First-principles data

r²SCAN+rVV10 run on bare Ru(0001), N atom (bonded to 2 C and Zr) of intact adsorbed Zr(NMe2)4, coverage 0.99 per nm² finished: minimum bond distance r_min(N–C) = 1.44 Å, d_max(N–C) = 1.45 Å, d_N-Zr = 2.11 Å, height above the topmost non-hydrogen atom of the adsorbate-free surface = 4.6 Å